At the DFT (PBEsol) level, LiZrPdAl [P-43m] shows an enthalpy of formation of -0.52 eV per atom.
According to rSCAN, Cd₂Zn₂SeTe₃ [P3m1] (remark: doubtful: it includes the strain energy of another functional's geometry) has an enthalpy of formation of -0.56 eV per atom.
According to r2SCAN+D3(BJ), ScSe₃ [Cmcm] has an atomic volume of 20.9 A^3/atom.
At the DFT (PBEsol) level, Hf₄C₂AsSe [P-6m2] shows an atomic volume of 15.5 A^3/atom.